First-principles data

According to PBEsol (partly with r2SCAN force constants) + T-matrix and Boltzmann transport, a chromium-on-gallium substitution in β-gallium oxide in No. 12 (octahedrally coordinated Ga site, +1 charge state, spin with 2 unpaired electrons, without carrier scattering, averaged over crystal directions) (remark: the same calculation in r2SCAN missed its lab check on dopants that give free carriers; the defect's scattering is probably a little low; leaves out scattering by the defect's spin or reorientation; the change in the bonds probably reaches beyond the atoms calculated; sensitive to a small gap between the defect's levels) has a κ_ph (T = 300 K, n_def = 1 × 10¹⁷ cm⁻³) of 17.0 W/mK, a lattice thermal conductivity at 300 K for a defect concentration of 1 × 10¹⁸ cm⁻³ of 16.9 W/mK, a lattice thermal conductivity κ_l (300 K, 1e19 defects/cm³) of 16.8 W/mK, a lattice thermal conductivity at 300 K for a defect concentration of 1 × 10²⁰ cm⁻³ of 15.2 W/mK and a phononic thermal conductivity at 300 K with 1 × 10²¹ defects per cubic centimetre of 9.95 W/mK.
According to RPBE, an O vacancy near the interface of orthorhombic HfO2(100) on amorphous SiO2 (5.8 Å into the orthorhombic HfO2 from interface 1, total charge 0, reaction: among the atoms of the O vacancy + H2, a step that breaks Hf-H and forms Hf-H and Hf-H) (remark: one path at one site in one model; a more direct path may be much lower; a doubtful saddle; no saddle lies above both ends; not checked against measurements) has a reverse barrier of 0.74 eV.
At the PBEsol level, the band of the wag of GeH2 bonded to Ge (mixed with the rock of GeH2 bonded to Ge; the lower in wavenumber of 2 such; one mode per cell) at the reacting site after the step Ge2H6(g) → Ge2H5* + H* (at the two atoms of one dimer (bare Ge and bare Ge)) on clean Si(001)-2×1 (2.4 nm² cell) (remark: the product may have lower forms) shows a harmonic vibrational wavenumber ν̃ of 468 cm^-1.
At the r²SCAN level, an O atom (bonded to 2 In and 2 Zn; 3.69 Å from the defect) at interstitial H (charge -1; as H on metal; nearest metals Ga at 1.7 Å, Zn at 1.8 Å, Zn at 2.3 Å, Ga at 2.4 Å and Ga at 3.5 Å) in amorphous InGaZnO_x (In/Ga/Zn molar ratio 1/1/2) (remark: not checked against measurements; a learned potential made the glass; usually not the lowest form at this charge; without the cell's charged background, about 0.2 eV higher per unit of positive charge; with the core hole its sign may differ) shows an initial-state O 1s core-level binding energy shift relative to the O average in the defect-free film of -0.35 eV and an O 1s BE shift (initial state only, same atom, defective minus pristine) of -0.06 eV.
At the PBEsol at r2SCAN's lattice level, N on P's site next to O on P's site in zinc-blende GaP in F-43m (charge 0, Cs symmetry) shows a mean O–Ga distance over 3 neighbors of the defect O atom in a 64-site cell with one k-point of 2.013 Å and a mean N–Ga distance over 4 neighbors of the defect N atom in a 64-site cell with one k-point of 2.047 Å.
At the r2SCAN on HSE06 geometries level, interstitial N in bixbyite In2O3 in Ia-3 (charge +2, spin 1/2, about C1 symmetry, nucleus: In with 5 O at 2.09 to 2.23 Å and 1 N at 2.29 Å, 2.29 Å from the atom with the most spin) shows a quadrupolar coupling constant C_Q of ¹¹⁵In of 121 MHz and an atomic spin population (Voronoi partitioning) of 0.004 electrons.
At the DD-PBE0 on HSE06 geometries level, Ag on Si's site in 4H-SiC in P63mc (4H polytype, charge -2, spin 1/2, on the hexagonal site of Si, about C1 symmetry, nucleus: Si with 4 C at 1.81 to 1.90 Å, 1.81 Å from the atom with the most spin, mean of 2 alike) (remark: the isotropic part lacks core polarization) shows an A_iso(²⁹Si) of 14.4 MHz and an anisotropic ²⁹Si hyperfine constant b (A∥ = a + 2b) of 0.17 MHz.
At the optB88-vdW//rev-vdW-DF2 level, the reaction Si3H8* → SiH3SiH2* + SiH3* on Si-terminated tetragonal MoSi2(112) precovered with 1.8 C6H6 per nm² (1.65 nm² cell) (remark: the same calculation in rev-vdW-DF2 missed its lab check on clean surfaces' barriers; only an estimate, as no saddle converged; the clean surface's cell may differ in width) shows a transition-state destabilisation relative to the clean surface, both energies referenced to the gas (positive = less stable) of 0.14 eV.
At the RPBE//r2SCAN+rVV10 level, the etch reaction CuCl2(s) + 2 CF3COOH(g) → Cu(CF3COO)2(g) + 2 HCl(g) of periodic bulk crystal of CuCl2 in C2/m (remark: only r2SCAN+rVV10 has a lab check's verdict) shows an energy change of the overall reaction per etched atom of 1.12 eV.
At the harmonic transition-state theory on optB88-vdW//rev-vdW-DF2 level, the reaction MoH2Cp2* → MoH2(Cp)* + (Cp)* on Mo(111) (remark: the same calculation in rev-vdW-DF2 missed its lab check on barriers; an adsorbate's ring lies on the surface, and has nearly left its metal; the barrier may be far too high, as the path may not begin at the reactant's lowest pose; it probably has a faster way to split; no saddle, as the path falls straight to the products) shows a log10 of the forward rate constant in s⁻¹ at 200 °C of -0.4, a log10 of the forward rate constant in s⁻¹ at 300 °C of 2.1 and a log10 of the forward rate constant in s⁻¹ at 400 °C of 3.8.
According to rev-vdW-DF2, the band of the bend of OH bonded to Hf and Si (mixed with the Si-O stretch of OH bonded to Si; bend of OH bonded to Si; 2 modes per cell) at the reacting site before the step Hf-O-H* + Zr(NMe2)4 → Hf-O-Zr(NMe2)3* + HNMe2 (earlier: HfCl4 binds at O-H and loses Cl as HCl, then H2O replaces the grafted group's Cl with OH, releasing HCl (three times)) on hydroxylated (101) face of α-cristobalite SiO2 with 4.9 OH nm⁻² present as single silanols (cell area 1.6 nm²) (remark: not checked against measurements) has an IR intensity per cell with the field normal to the surface of 15 km/mol.
According to RPBE on r2SCAN geometries, vacancy-mediated beryllium diffusion in tantalum nitride in No. 187 (replacing nitrogen, with a nitrogen-site vacancy as its partner) (remark: not checked against measurements; activation energies built on it missed their lab check) has a barrier to migration parallel to the (001) plane of 3.41 eV, an upper-bound activation energy for migration in three dimensions of 5.44 eV and a highest transition-state energy among the impurity hops, referenced to the ground-state impurity–vacancy complex of 0.82 eV.
According to r²SCAN, interstitial O near the interface of Al2O3 on GaN(0001) (0.1 Å into the amorphous Al2O3 from interface 2, the N face, (000-1), of GaN against Al2O3, bonded to 3 Al at charge 0, bonded to 3 Al at charge -2, Fermi level at the VBM of GaN, against O2 molecules) (remark: one site in one model; the defect moves or rebonds away from this site; not checked against measurements) has a defect formation energy in charge state 0 of 0.51 eV.
According to BEEF-vdW on rev-vdW-DF2 geometries, an ordered monolayer of the phosphonic acid C11H26NO3P (R-PO(OH)2 → RPO3H* + ½ H2, R = 11-aminoundecyl) on clean Ag(111) single-crystal surface (remark: this kind of calculation missed its lab check) has a most favourable monolayer density in terms of energy per molecule (of 3.47, 3.97 and 4.63) of 3.97 molecules/nm².
At the r2SCAN with semicore states level, a Ga atom (bonded to 4 O at 1.81 to 1.87 Å) (the lower in coupling of 2 such) in In-Ga-O in the amorphous phase (In:Ga at. ratio 1:5) (defect-free, melt-quenched sample 6) (remark: such values missed their lab check; a learned potential made the glass) shows a ⁷¹Ga quadrupole coupling constant (C_Q) of -16.5 MHz.
At the r²SCAN level, an O atom (bonded to 2 Ga and 2 Zn; 3.98 Å from the defect) at an O vacancy with two H 3.4 and 5.8 Å away (charge +2; as one H on metal and a hydroxyl; the missing O was bonded to 2 Ga and 1 Zn; the metals nearest to the vacant site are Ga at 1.7 Å, Ga at 2.0 Å, Zn at 2.2 Å, Ga at 3.3 Å and Zn at 3.4 Å) in Ga-Zn-O in the amorphous phase (Ga:Zn at. ratio 2:1) (remark: not checked against measurements; a learned potential made the glass; includes a lasting rearrangement of the glass; without the cell's charged background, about 0.2 eV higher per unit of positive charge; with the core hole its sign may differ) shows an initial-state O 1s core-level binding energy shift relative to the O average in the defect-free film of -0.10 eV and an O 1s BE shift (initial state only, same atom, defective minus pristine) of -0.04 eV.
At the r2SCAN ΔSCF level, an O atom (neighbours Ga at 1.80 Å (which has 4 O), Ga at 2.00 Å (5 O), In at 2.15 Å (6 O); 3.67 Å from the defect) at an O vacancy holding one H (charge -1; as H on metal; the missing O was bonded to 1 In, 2 Ga and 1 Zn; nearest metals Ga at 1.7 Å, Zn at 2.1 Å, In at 2.3 Å, Ga at 2.6 Å and Ga at 3.4 Å) in amorphous In-Ga-Zn oxide (In:Ga:Zn = 1:4:1) (remark: not checked against measurements; a learned potential made the glass; metals trap two of the electrons, and in HSE06 such forms are almost never as stable as charge +1; includes a lasting rearrangement of the glass; without the cell's charged background, about 0.2 eV higher per unit of positive charge) shows an E_B(O 1s) − ⟨E_B(O 1s, defect-free film)⟩ of -0.49 eV.
At the PBEsol ΔSCF on r2SCAN+rVV10 geometries level, a C atom (in C6H15InN; bonded to 3 H and In) of the adsorbed product of the step O-H* + InMe2(dmp) → O-InMe(dmp)* + CH4 (dmp = 3-dimethylaminopropyl) on hydroxylated wurtzite ZnO(0001), with 5.6 bridging OH per nm² (coverage 0.92 per nm²) (remark: not checked against measurements; the slab has an unscreened polarization field; the product may have lower forms) shows a core-level C 1s binding-energy shift (relative to C bonded to 3 H and In in gaseous InMe2(dmp)) of -1.59 eV.
At the ωB97M-V/SMD//B3LYP-D4 level, aqueous-phase rupture of the Si–O linkage in Si(OSiH3)2(OH)-OH, a cluster mimicking SiO2, by HF2⁻ in the presence of NH4⁺ (microsolvated by 3 additional H2O, c(preassociated etchant) = 1 mol/L, associative path) (remark: this method missed its lab check; the change with temperature is unreliable) shows a Gibbs energy of activation at 80 °C taken as the largest increase from the reactants or any preceding minimum of 69.7 kJ/mol and a per-bond log10 TST rate (rate in s⁻¹) for 1 M preassociated etchant at T = 80 °C of 2.6.
According to ωB97M-V/SMD//B3LYP-D4, the second transition state in the aqueous cleavage of the Ge-O bond of Ge(OH)3-OSiH3 (a cluster model of SiGe's oxide) by OH⁻ (1 further explicit water, etchant at 1 mol/L, associative path; at this point: Ge-O breaks) has a Wiberg bond order between the central Ge and the leaving O of 0.14, an IAO net charge q(Ge) of the central atom of 1.75 e and a leaving-oxygen IAO charge of -1.07 e.
At the HSE06 ΔSCF on r2SCAN geometries level, a tantalum-on-molybdenum substitution neighboring a nitrogen-on-sulfur substitution in 2H-molybdenum disulfide (2H polytype, at the measured lattice, charge 0, atom: Mo with 1 N at 2.00 Å and 5 S at 2.40 to 2.43 Å, 2.0 Å from the defect) (remark: such values missed their lab check, which had only other elements) shows an E_B(Mo 3d) − E_B(Mo 3d, perfect crystal) of -0.06 eV.
According to HSE06-D3(BJ)//r2SCAN+rVV10, the reaction GaCl3(g) → GaCl2* + Cl* (dissociative adsorption; GaCl2 goes to the As atom and Cl to the Ga atom) at two bonded surface atoms (bare Ga and bare As) on unpassivated clean GaAs(110) surface (1.35 nm² surface cell) (remark: not checked against measurements) has an adsorption energy before reaction, E(adsorbed) − E(separated) of -2.49 eV and an E(product) − E(separated reactants) of -2.03 eV.
At the PBEsol level, adsorbed Si* on the (0001) facet of ruthenium in No. 194 (unreconstructed vicinal (01-19) surface, close-packed B steps (triangular microfacet) alternating with A steps, mean terrace width 10.5 Å, Si adsorbed in an hcp hollow site at the terrace center, bound to 3 terrace Ru atoms, one Si per 8.1 Å of step length) (remark: converged only to about 0.04 eV) shows a change in work function (Φ − Φ_clean) of -0.03 eV.
According to r2SCAN + transition-state theory, H interstitial in amorphous In-Zn-O (In:Zn = 1:2) (sample-averaged value) (remark: a learned potential made the glass; the activation energy is too high, to judge by measurements) has a defect diffusivity at 100 °C in charge state +1, as log10(D in cm²/s) of -16.8, a defect diffusivity at 200 °C in charge state +1, as log10(D in cm²/s) of -13.5, a defect diffusivity at 300 °C in charge state +1, as log10(D in cm²/s) of -11.4 and a defect diffusivity at 400 °C in charge state +1, as log10(D in cm²/s) of -9.9.
According to r²SCAN, Zr-doped rocksalt Zn0.67Mg0.33O with Zr on 2.08% of cation sites and charge-compensating cation vacancies on 2.08% (σ = 0, single SQS configuration, Zn30Mg16ZrO48) (remark: the same calculation in r2SCAN+rVV10 missed its lab check) has a relative energy with respect to the wurtzite phase of 30.4 meV per formula unit.
At the HSE06+D3(BJ)//r2SCAN+rVV10 level, a single Mg adatom on bare GaN(10-10) (unreacted with the surface) (remark: the same calculation in r2SCAN+rVV10 missed its lab check; the intact adatom is only metastable) shows an E_bind vs. free atom (> 0 if bound) of 1.76 eV.
According to r²SCAN, an O atom (neighbours Ga at 1.80 Å (which has 4 O), In at 2.02 Å (6 O), In at 2.22 Å (7 O)) in In-Ga-O in the amorphous phase (In:Ga at. ratio 1:2) (defect-free, melt-quenched sample 7) (remark: not checked against measurements; a learned potential made the glass) has an initial-state O 1s core-level binding energy shift relative to the O average in the defect-free film of -0.59 eV.
According to r2SCAN molecular dynamics, the recoil ejection of SiF2(NH2)(NH3) from the surface of rearranged form of amorphous Si3N4 with NH2 and NH, then modified (added HF: 6.9 per nm²) (kick along the outward normal to the group fragment of 1 Si, 2 F, 2 N and 5 H as a whole, which has 1 Si-N bond to the surface and whose Si lies 1.24 Å below the highest atom, 1.16 nm² cell at 0 K, one trajectory after a recoil of 7.98 eV, the departing fragment being the kicked atoms with any ligands that hung on them, less any that have broken away) (remark: may be off, as the trajectory didn't conserve energy well; a learned potential made the glass) has a perpendicular kinetic energy of the ejecting fragment, t = 13.3 fs of 6.52 eV, a perpendicular kinetic energy of the ejecting fragment, t = 29.8 fs of 4.26 eV, a perpendicular kinetic energy of the ejecting fragment, t = 49.3 fs of 2.31 eV, a perpendicular kinetic energy of the ejecting fragment, t = 79.3 fs of 0.67 eV, a perpendicular kinetic energy of the ejecting fragment, t = 147.06 fs of 0.16 eV and a perpendicular kinetic energy of the ejecting fragment, t = 243.02 fs of 0.07 eV.
At the HSE06 level, an N atom (bonded to 1 N at 1.61 Å and 3 Si at 1.74 to 1.99 Å; 1.6 Å from the defect's centre; 4.7 Å into the amorphous Si3N4 from the interface at the Ga face (0001) of GaN) at an N dangling bond (backed by two Si) (charge +1; 3.6 Å into the amorphous Si3N4 from the interface at the Ga face (0001) of GaN) in a stack of Si3N4 on the polar faces of GaN (remark: one small model of the interface) shows an IAO partial charge on N in the ground state of -0.65 e.
According to r2SCAN+rVV10, polar Pca2₁ HfO2 with cation-site fractions of 3.12% Y and 3.12% V (zero stress, single Hf30YVO64 SQS cell, homogeneous polarization switching with polar and spacer layers interchanged) (remark: another path to the same state is lower) has a saddle-point volume per cation site of 35.21 Å^3 and a calculated band gap E_g (at the transition state) of 2.40 eV.
According to r2SCAN on r2SCAN+rVV10 geometries, a C atom (bonded to H, C and 2 Co, and to Ti of the surface) of intact adsorbed dicobalt hexacarbonyl tert-butylacetylene on pristine C54 TiSi2(001) (adsorption density 0.64 nm⁻²) (remark: the thin slab distorts; the surface is metastable, as it has a lower form; partly dissociated, with a bond stretched by over 18%) has a ground-state q_Bader(C) of -0.82 e, a Bader charge of C with the core hole (hole charge included) of -1.43 e and a Bader electrons gained by the adsorbate upon core-hole creation (overestimates the charge transfer) of 0.87.
At the HSE06 level, a substitutional hafnium impurity in carbon in No. 227 (charge -1, spin 1/2, about D2d symmetry, nucleus: C with 3 C at 1.49 Å and 1 Hf at 1.92 Å, 1.92 Å from the atom with the most spin, mean of 4 alike) shows a smallest-magnitude principal value of the ¹³C hyperfine tensor of -9.07 MHz, an intermediate-magnitude principal value of the ¹³C hyperfine tensor of -9.47 MHz, a ¹³C hyperfine principal value A_zz (largest in magnitude) of -10.7 MHz and a core-polarization contribution to the ¹³C isotropic hyperfine coupling constant of 1.88 MHz.